Calculated properties

Al₃ScGa₄O₁₂ [P1] was studied in HSE06 (remark: doubtful: it includes the strain energy of another functional's geometry), where its mixing enthalpy with respect to Cm GaAlO₃ and Cm GaScO₃ equals -13.81 meV atom⁻¹.